Si(110) slab with H atoms on the remaining surface sites, band of the Si-Cl stretch of Cl bonded to Si (mixed with the motion of the slab's own bonds; one mode per cell) at the reacting site after the step SiHCl3(g) → SiHCl2* + Cl* (at two bonded surface atoms (bare Si and bare Si)), 1.3 nm² surface cell by DFT-PBEsol (remark: not checked against measurements; the product may have lower forms) → infrared intensity per cell for polarization perpendicular to the surface 1.9 km/mol
α-cristobalite SiO2(101) with 4.9 single silanols per nm², band of the O-H stretch of OH bonded to Si (2 modes per cell) at the reacting site before the step O-H* + SiH3(NiPr2) → O-SiH3* + HNiPr2, 1.6 nm² cell by rev-vdW-DF2 (remark: not checked against measurements) → infrared intensity per cell for polarization perpendicular to the surface 6.0 km/mol